* gas-phase ion-pair formation e⁻ + SiF3(NHtBu) → SiF3⁻ + NHtBu⁺ (rearranged) + e⁻: B2GP-PLYP-D3(BJ)//ωB97X-D3(BJ) (remark: not checked against measurements) 0 K thermochemical limit for the reaction 7.46 eV
* gas-phase ion-pair formation e⁻ + HfCl2(OMe)2 → HfCl(OMe)2⁺ + Cl⁻ + e⁻: PBE0-D3(BJ)//ωB97X-D3(BJ) (remark: not checked against measurements) 0 K thermochemical limit for the reaction 8.27 eV
* gas-phase dissociative electron attachment e⁻ + SnH2(NHMe2) → SnH(NHMe2) + H⁻: r2SCAN-D4//ωB97X-D3(BJ) (remark: not checked against measurements) 0 K thermochemical limit for the reaction 2.03 eV
* gas-phase dissociative ionization e⁻ + InEt2 → InEt + C2H5⁺ + 2 e⁻: PBE0-D3(BJ)//ωB97X-D3(BJ) (remark: not checked against measurements) 0 K thermochemical limit for the reaction 9.09 eV
* O⁻ production by DEA to gas-phase RuO2H with Ru(O)H as the neutral fragment: PBE0-D3(BJ)//ωB97X-D3(BJ) (remark: not checked against measurements) 0 K thermochemical limit for the reaction 3.53 eV
* the gas-phase dissociative electron attachment e⁻ + GaCl3(CO) → GaCl2(CO)⁻ (as loosely held pieces) + Cl: ωB97M-V//ωB97X-D3(BJ) (remark: not checked against measurements) 0 K thermochemical limit for the reaction 1.17 eV
* gas-phase dissociative ionization e⁻ + SiCl2(NMe2) → SiCl(NMe2) + Cl⁺ + 2 e⁻: PBE0-D3(BJ)//ωB97X-D3(BJ) (remark: not checked against measurements) 0 K thermochemical limit for the reaction 15.80 eV
* gas-phase ion-pair formation e⁻ + MoCl2(OEt) → MoCl2⁻ + OEt⁺ (rearranged) + e⁻: ωB97M-V//ωB97X-D3(BJ) (remark: not checked against measurements) 0 K thermochemical limit for the reaction 7.73 eV
* gas-phase dissociative ionization e⁻ + Zr(NH2)(NMe2) → Zr(NH2) + NMe2⁺ + 2 e⁻: r2SCAN-D4//ωB97X-D3(BJ) (remark: not checked against measurements; a ground state's spin is unsure; the ion is taken intact, though it has a lower isomer) 0 K thermochemical limit for the reaction 12.39 eV
* the gas-phase dissociative ionization e⁻ + Co(CO)(NO)(NCMe) → Co(NO)(NCMe) + CO⁺ + 2 e⁻, NCMe: acetonitrile: r2SCAN-D4//ωB97X-D3(BJ) (remark: not checked against measurements) 0 K thermochemical limit for the reaction 15.33 eV
* gas-phase dissociative electron attachment e⁻ + Ge(O)Me2 → GeMe2⁻ + O: ωB97M-V//ωB97X-D3(BJ) (remark: not checked against measurements) 0 K thermochemical limit for the reaction 4.20 eV
* gas-phase ion-pair formation e⁻ + Co(allyl)(CO)2 → Co(allyl)(CO)⁻ + CO⁺ + e⁻: PBE0-D3(BJ)//ωB97X-D3(BJ) (remark: not checked against measurements; the double hybrid and the other functionals disagree) 0 K thermochemical limit for the reaction 14.57 eV
* the gas-phase ion-pair formation e⁻ + Li(allyl) → Li⁺ + allyl⁻ + e⁻: PBE0-D3(BJ)//ωB97X-D3(BJ) (remark: not checked against measurements) 0 K thermochemical limit for the reaction 7.18 eV
* ionizing collision of an electron with a free WHF5 molecule producing WF5 + H⁺ + 2e: B2GP-PLYP-D3(BJ)//ωB97X-D3(BJ) (remark: not checked against measurements) 0 K thermochemical limit for the reaction 15.52 eV
* the gas-phase dissociative ionization e⁻ + Sn(OH)(dmamp) → Sn(OH)⁺ + dmamp + 2 e⁻, dmamp: 1-dimethylamino-2-methyl-2-propoxo: ωB97M-V//ωB97X-D3(BJ) (remark: not checked against measurements) 0 K thermochemical limit for the reaction 10.89 eV
* gas-phase ion-pair formation e⁻ + Hf(MeCp)(NMe2) → Hf(NMe2)⁺ + MeCp⁻ + e⁻: PBE0-D3(BJ)//ωB97X-D3(BJ) (remark: not checked against measurements; a ground state's spin is unsure) 0 K thermochemical limit for the reaction 8.45 eV
* ionizing collision of an electron with a free RuO(OH) molecule producing Ru(OH) + O⁺ + 2e: PBE0-D3(BJ)//ωB97X-D3(BJ) (remark: not checked against measurements; a ground state's spin is unsure) 0 K thermochemical limit for the reaction 18.85 eV
* the gas-phase dissociative ionization e⁻ + allyl → CH2=C=CH2⁺ + H + 2 e⁻, parent molecule: allyl radical: r2SCAN-D4//ωB97X-D3(BJ) (remark: not checked against measurements) 0 K thermochemical limit for the reaction 11.87 eV
* gas-phase dissociative ionization e⁻ + 4-ClC6H4NH2 → C6H4Cl (SMILES Clc1cc[c]cc1) + NH2⁺ + 2 e⁻, parent molecule: 4-chloroaniline: CCSD(T)//ωB97X-D3(BJ) 0 K thermochemical limit for the reaction 15.55 eV
* gas-phase dissociative electron attachment e⁻ + GaH2(NEtMe) → GaH2 + NEtMe⁻: CCSD(T)//ωB97X-D3(BJ) (remark: not checked against measurements) 0 K thermochemical limit for the reaction 2.92 eV
* ionizing collision of an electron with a free GaHF molecule producing GaF + H⁺ + 2e: r2SCAN-D4//ωB97X-D3(BJ) (remark: not checked against measurements) 0 K thermochemical limit for the reaction 14.61 eV
* ionizing collision of an electron with a free RhHCl molecule producing RhCl + H⁺ + 2e: B2GP-PLYP-D3(BJ)//ωB97X-D3(BJ) (remark: not checked against measurements) 0 K thermochemical limit for the reaction 16.03 eV
* gas-phase dissociative ionization e⁻ + InF3(py) → InF3 + pyridine⁺ + 2 e⁻, py: pyridine: PBE0-D3(BJ)//ωB97X-D3(BJ) (remark: not checked against measurements) 0 K thermochemical limit for the reaction 10.52 eV
* capture of a free electron by vapor-phase Pt(CO)3(NH3) with dissociation to Pt(CO)3⁻ + NH3: ωB97M-V//ωB97X-D3(BJ) (remark: not checked against measurements) 0 K thermochemical limit for the reaction -0.92 eV
* ionizing collision of an electron with a free BClBr2 molecule producing BClBr + Br⁺ + 2e: ωB97M-V//ωB97X-D3(BJ) (remark: not checked against measurements) 0 K thermochemical limit for the reaction 15.97 eV
* ionizing collision of an electron with a free ZrCl(OH)2 molecule producing Zr(OH)2 + Cl⁺ + 2e: r2SCAN-D4//ωB97X-D3(BJ) (remark: not checked against measurements; a ground state's spin is unsure) 0 K thermochemical limit for the reaction 18.49 eV
* the gas-phase dissociative ionization e⁻ + SiHF2Cl → SiHFCl⁺ + F + 2 e⁻: ωB97M-V//ωB97X-D3(BJ) (remark: not checked against measurements) 0 K thermochemical limit for the reaction 14.76 eV
* the gas-phase dissociative ionization e⁻ + SiMeCl → SiMe + Cl⁺ + 2 e⁻: B2GP-PLYP-D3(BJ)//ωB97X-D3(BJ) (remark: not checked against measurements) 0 K thermochemical limit for the reaction 17.37 eV
* gas-phase dissociative ionization e⁻ + Ru(allyl)Br(CO)3 → Ru(allyl)(CO)3⁺ + Br + 2 e⁻: PBE0-D3(BJ)//ωB97X-D3(BJ) (remark: not checked against measurements) 0 K thermochemical limit for the reaction 9.75 eV
* gas-phase dissociative ionization e⁻ + PdCl2(PMe3) → PdCl(PMe3) + Cl⁺ + 2 e⁻: ωB97M-V//ωB97X-D3(BJ) (remark: not checked against measurements) 0 K thermochemical limit for the reaction 16.18 eV
* gas-phase dissociative electron attachment e⁻ + MoO2(OiPr) → MoO(OiPr) + O⁻: r2SCAN-D4//ωB97X-D3(BJ) (remark: not checked against measurements) 0 K thermochemical limit for the reaction 5.09 eV
* gas-phase ion-pair formation e⁻ + AlMe2(NH2) → AlMe2⁺ + NH2⁻ + e⁻: r2SCAN-D4//ωB97X-D3(BJ) (remark: not checked against measurements) 0 K thermochemical limit for the reaction 10.16 eV